First-principles data

compound, symmetry, case, lab value, method, remark, result
Nb2WCN2, P-6m2, "P(N) center, 1 in 8", -, PET-MAD-S 1.6 (machine-learned potential), -, ΔE_sub 2.07 eV
ScInAl2N4, P3m1, "neutral V(Al) center (site 3 of 4), 48-atom cell", -, HSE06, doubtful, calculated largest eigenvalue gap in the neighborhood of the Fermi level 0.569 eV
MnPd, P4/mmm, -, "MnPd (CuAuI type, P4/mmm): ordered moment = 4.4 μB (for Mn, 298 K, neutron diffraction)", r²SCAN+rVV10, not the ground state, density of electronic states g(E) within roughly 0.4 eV on either side of the Fermi level 0.346 states/eV per atom; spin polarization around the Fermi energy -26.76 %; largest local spin magnetic moment μ_spin 4.146 Bohr magnetons
K2BeGeTe4, I-4, "neutral V(Te) center, 32-atom cell", -, RS-DDH, -, calculated largest eigenvalue gap in the neighborhood of the Fermi level 1.795 eV; calculated energy separation between the highest filled and lowest empty states 1.795 eV
RbNa2Ag3P2, C2/m, -, -, HSE06, -, mean atomic volume 24.3 Å³/atom
Sc2SbSe (001), Pnma, 20.2 Å film, -, PBEsol, -, vacuum work function 2.34 eV
ordered HfS0.5Se1.5, Pmn2_1, "atomically thin sheet, 1 layer", -, rVV10, -, ionization energy 5.78 eV
CoPd4Al5, P4/mmm, -, -, HSE12s, -, magnetic moment 0.17 μB/atom